DFT-PBEsol predicts that Mn cluster with 4 atoms on Ti(0001) (minimum-energy piled-up or vertical arrangement) (remark: the program warned about an electronic state; the slab's magnetism may be an artefact; its magnetic state differs between methods) has a shortest Mn-Mn distance within the cluster of 2.34 Å, a shortest distance to a surface Ti atom of 2.35 Å, a net Hirshfeld spin moment on the cluster of 3.5 μB and an adhesion energy against the free cluster frozen in this shape (positive if bound) of 9.30 eV. r2SCAN+rVV10 predicts that the Mn_3 cluster on the bare CoSi2(111) surface, Si-Co-Si trilayer termination (energetically preferred flat adsorption geometry) (remark: the flat form may be barely stable, or a saddle; the flat form isn't level) has a shortest Mn-Mn distance within the cluster of 2.53 Å, a shortest distance to a surface Si atom of 2.32 Å, a net Bader charge on the cluster of 1.40 e, a net Hirshfeld spin moment on the cluster of 6.7 μB and an adhesion energy against the free cluster frozen in this shape (positive if bound) of 9.20 eV.